Ni5Ag intermetallic (P4/mmm) by EAM (force field) => lowest optical phonon at the zone centre (negative if imaginary) 70.93 cm⁻¹
KSnSeS2 (P1) by HSE06 (remark: doubtful: it includes the strain energy of another functional's geometry) => energy of mixing from KSnS3 and KSnSe3 in the P-1 structure 8.160 meV/atom